## Na2PbCd3O6 (P3112), (11-22) surface plane
r2SCAN results
surface energy: 0.88 J/m²

## IrP3 (Im-3), temperature: 300
Boltzmann equation in PET-MAD, on a structure that the potential relaxed and DFT didn't results
share of the lattice thermal conductivity that is tunnelling between modes at 300 K by the Boltzmann equation in a learned potential: 0.98 %
share of the heat-carrying phonons' scattering that is by four-phonon collisions at 300 K by the Boltzmann equation in a learned potential: 3.0 %
free path beyond which half of the heat is carried at 300 K by the Boltzmann equation in a learned potential: 189.7 nm
lattice thermal conductivity along a at 300 K by the Boltzmann equation in a learned potential: 23.03 W/(m K)
lattice thermal conductivity along b at 300 K by the Boltzmann equation in a learned potential: 23.03 W/(m K)
lattice thermal conductivity along c at 300 K by the Boltzmann equation in a learned potential: 23.03 W/(m K)

## Sb2Se2S (R3m)
r²SCAN+rVV10 results
energy of formation: -0.25 eV per atom

## hexagonal U3O8
r²SCAN, with independent particles results
film's extinction coefficient k at 365 nm: 0.91
film's refractive index n at 365 nm: 3.07

## KNbO2 (P63/mmc)
r²SCANh, of the electrons alone, at long wavelengths results
birefringence: 1.159
refractive index: 2.777

## NiPdO3 (R3c)
r²SCAN+U results
volume: 10.2 Å³ per atom

## Zn7Al2(Br2)2(OH)14Cl2F4 (P-1)
HSE06 results
theoretical band gap: 3.01 eV

## Co3GeSi5 (P-3m1)
r2SCAN results
volume: 12.8 Å³ per atom

## Co5Be3GeSi (P4/nmm)
r2SCAN results
density: 7.41 g/cm³
energy above competing phases: 9 meV/atom
cohesive energy: 4.68 eV/atom
states at Fermi level: 0.24 per eV per atom

## Sr2LaO3 (P-3m1)
r2SCAN results
width of the clear window above the lowest plasmon: 1.17 eV
width of the hyperbolic range of photon energy: 0.67 eV
chroma C*: 57
lightness L*: 54
redness a*: 26
yellowness b*: 50

## Cs2TiSnW2O8(AsO4)2 (P1)
r2SCAN results
electronic permittivity by r2SCAN: 2.95

## RhTeI (R3m)
HSE06+D3 results
net moment: 0.00 μB per atom

## HgAsP (P41212)
r²SCAN+rVV10 results
shear modulus: 26 GPa
Young's modulus: 67 GPa

## CaY2S3 (P-3m1)
r2SCAN results
contrast of the reflectance between polarisations at 633 nm: 7 points
mean ε2 of the transitions between bands from 800 to 2500 nm: 13.5
mean absorption of a small sphere in water from 700 to 1350 nm: 7.8 μm² per μm³
mean absorption of a small sphere in water from 400 to 700 nm: 45.9 μm² per μm³

## Li4CuAgSb2 (I-42d)
r²SCAN+rVV10 results
energy of formation: -0.48 eV per atom

## Cr4CN3 (P-6m2)
r2SCAN results
density: 6.75 g/cm³
energy above competing phases: 256 meV/atom
cohesive energy: 4.88 eV/atom
states at Fermi level: 0.39 per eV per atom

## MgZnSe2 (R3m), (11-20) surface
r²SCAN+rVV10 results
surface energy: 0.57 J/m²

## omega-Zr, (11-21) surface plane
r²SCAN+D4 results
surface energy: 1.98 J/m²
experiment: Zr (α (hcp), P63/mmc): mean surface energy = 1.9 J/m²

## ScCrS3 (P6322)
HSE06 results
theoretical band gap: 1.95 eV

## Ba2HfTe4 (Pbam)
r²SCAN+rVV10 results
density: 6.09 g/cm³
energy above competing phases: 74 meV/atom
cohesive energy: 4.58 eV/atom

## Cd4BeTe5 (I-4), (310) surface
r²SCAN+rVV10 results
surface energy: 0.50 J/m²

## Be2Si2C3 (P42/nmc)
r2SCAN results
volume: 8.8 Å³ per atom

## Ba4Bi2O (I4mm)
r²SCAN+rVV10 results
volume: 37.1 Å³ per atom

## Ba3Sc2F12 (P4/mbm)
r2SCAN results
lattice thermal conductivity along a at 300 K by the Boltzmann equation in r2SCAN: 1.80 W/(m K)
lattice thermal conductivity along b at 300 K by the Boltzmann equation in r2SCAN: 1.80 W/(m K)
lattice thermal conductivity along c at 300 K by the Boltzmann equation in r2SCAN: 2.05 W/(m K)
free path beyond which half of the heat is carried at 300 K by the Boltzmann equation in r2SCAN: 13.6 nm
mean lattice thermal conductivity with one isotope of each element at 300 K by the Boltzmann equation in r2SCAN: 1.89 W/(m K)
share of the heat-carrying phonons' scattering that is by four-phonon collisions at 300 K by the Boltzmann equation in r2SCAN: 8.0 %